Formula  Symmetry  Case  Functional  Remark  Work function [eV]
Fe$_7$Ir  I4/mmm  (100)-oriented surface, film thickness 8.0 Å  r2SCAN+rVV10  -  5.0
SrPtSb  P$\bar{6}$m2  (11$\bar{2}$0)-oriented surface, film thickness 4.5 Å  PBEsol  -  3.8
MgHfBi  -  (100) film, about 11 Å thick ({110} on the underlying tetragonal axes)  HISS  -  4.0
TaW6  R-3  (10-10) surface, 6.8 Å film  r2SCAN+D3(BJ)  -  4.6
SnTiNb$_2$S$_8$  Cm  sheet, 1 layer thick  HSE06+D3(BJ)  -  6.0
Ir$_7$Rh$_3$  C2/m  (100)-oriented surface, film thickness 13.5 Å  HSE06  -  4.9
CaIrSn  -  (100) film, ~11 Å thick, indexed on the ordered crystal's axes, outermost Ca replaced by Mg  rMS-RPBEl  -  4.1
RuNiCu$_2$  R3m  (11$\bar{2}$0)-oriented surface, film thickness 6.4 Å  HSE03  doubtful: the cells may be in different spin or electronic states, so their differences needn't come from the stated change  4.4
TaW2  C2/m  (001) surface, 12.1 Å film  N12  -  3.5
CuSn2  -  (001) film, about 12 Å thick  r2SCAN  -  4.5
Sc3Pd2Cu  P4/mmm  (110) surface, 6.9 Å film  HSE06  -  3.5
Pd6SnTe2  P-62m  (10-10) surface, 6.4 Å film  LDA  -  4.7
Au$_2$In  -  (101) film, ca. 9 Å thick  r2SCAN  -  4.6
Nb2MoGe6  C222  (001) surface, 13.4 Å film  LDA  -  4.3
(110) Heusler Cu2HoIn surface  -  thickness t = 4.6 Å  PBEsol  -  3.1
HfIrGe  Pnma  (100) surface, 6.5 Å film  r2SCAN+D3(BJ)+SOC  -  3.2
RuPS  P2$_1$/c  (100)-oriented surface, film thickness 5.3 Å  PBEsol  -  4.9
Ni$_2$CuIn$_2$  P3m1  (11$\bar{2}$0)-oriented surface, film thickness 4.2 Å  PBEsol  -  4.4
TiMo  Pmmn  (100)-oriented surface, film thickness 11.1 Å  PBEsol  -  4.5
Ca2AlSi  Amm2  (010) surface, 19.9 Å film  HISS  -  3.4
Ti$_2$Pt$_3$Zn  C2/m  (100)-oriented surface, film thickness 12.3 Å  HSE06  -  4.2
In$_3$SnBi  C2/m  (100)-oriented surface, film thickness 11.4 Å  PBEsol  -  4.1
hexagonal Laves phase MgIr$_2$  -  (10$\bar{1}$0)-oriented surface, film thickness 4.5 Å  r2SCAN+SOC  -  4.2
Ca$_5$Ag$_4$Zn  P4/mmm  (110)-oriented surface, film thickness 10.3 Å  r2SCAN+D4  -  2.9
LaPdSi  P6$_3$/mmc  (11$\bar{2}$0)-oriented surface, film thickness 8.4 Å  MS-PBEl  -  3.6
FePt2  I4/mmm  (001) surface, 11.3 Å film  HSE06  doubtful  5.1
NbSn3S8  -  neutral Sn vacancy (site 2 of 2) in a sheet, 36-atom cell  SOGGA  -  6.3
Ba$_2$SrAu$_6$  P6/mmm  (10$\bar{1}$0)-oriented surface, film thickness 21.4 Å  PBEsol  -  3.3
TiMoSe$_4$  Cm  sheet, 3L  LDA  -  5.7
Au$_8$Sb  -  (110) film, approx. thickness 13 Å, Pd instead of the outermost Au  EV93  -  4.0
Sc$_4$RhPt$_2$Zn  R$\bar{3}$m  (10$\bar{1}$0)-oriented surface, film thickness 6.6 Å  r2SCAN  -  3.4
TaRuCu$_2$  I4/mmm  (100)-oriented surface, film thickness 9.1 Å  r2SCAN+SOC  -  4.5